Simulation summary

rutile germanium dioxide, V_{O}–F_{O} complex, charge 0, spin 1/2, about C2v symmetry, nucleus: O with 3 Ge at 1.87 to 1.92 Å, 4.44 Å from the atom with the most spin, mean of 2 alike / r2SCAN on HSE06 geometries (remark: in a test radical the isotropic part was over 25% off the all-electron value) / isotropic part of the ¹⁷O hyperfine tensor -4.43 MHz / anisotropic ¹⁷O hyperfine coupling constant b (A∥ = a + 2b) -0.58 MHz
O interstitial near the amorphous HfO2/amorphous Al2O3 interface, 0.9 Å deep in the amorphous Al2O3 measured from interface #2, number of bonds: 2 to O for charge +2 e, 2 to Al and 2 to Hf for charge -2 e / HSE06 (remark: one site in one model; includes a wider rearrangement of the stack; the defect moves or rebonds away from this site; not converged with the cell's size; this method missed its lab check) / disproportionation energy U_eff for 2 D^q → D^(q+1) + D^(q−1), q = -1 -0.52 eV
first-order saddle point on the gas-phase ligand-exchange pathway from B(CH2CH3)2(CH3) + Zn(C2H5)2 to B(CH2CH3)3 + Zn(C2H5)(CH3), spin multiplicity 1, reaction step 1/2 / ωB97X-D3(BJ) / Zn–C distance (bond formed in the reaction) 2.54 angstrom / Mayer bond order of the new Zn–C bond made by the reaction 0.10
gas-phase dissociative electron attachment e⁻ + Cr(CO)4(NMe3) → Cr(CO)3(NMe3)⁻ + CO / r2SCAN-D4//ωB97X-D3(BJ) (remark: not checked against measurements; the double hybrid and the other functionals disagree) / thermochemical threshold Eth(0 K) 0.89 eV